DFT results

| Formula | Functional | Remark | Barrier along the proposed path, relative to the adsorbed reactant [eV] |
|---|---|---|---|
| MoO(N(CH3)2)* → MoO* + N(CH3)2* on the Mo(110) surface | rev-vdW-DF2 | this method missed its lab check; no saddle, as the path falls straight to the products | 0.53 |